DFT results

compound; symmetry; theory; electron effective mass [m_e]
rhombohedral Al2 O6 Sr1 Zr1; R32; r²SCAN; 1.42